Calculated properties

Compound; Space group; System; Method; Theoretical smallest direct gap [eV]
Sc2ZnGeN4; I-4; +2.4% biaxial strain in the (110) plane; HSE06; 3.956